KMnF₃(111) grown on ZnO(11-20) | r2SCAN+rVV10 | interface separation energy: 1.07 J m-2 | shortest interatomic distance across the interface: 1.94 Å | interface dipole barrier: -0.0397 eV